DFT results

rhombohedral ordered Ga0.4Al0.6P0.6As0.4 [R3m, rhombohedral]
functional: PET-OMat-S (machine-learned potential)
remark: without LO-TO splitting
highest-frequency Γ mode without LO–TO splitting: 440 cm-1

CdZnTe2 [P-4m2], +2.4% biaxial strain in the (110) plane
functional: DFT (r2SCAN)
remark: without LO-TO splitting
highest-frequency Γ mode without LO–TO splitting: 165 cm-1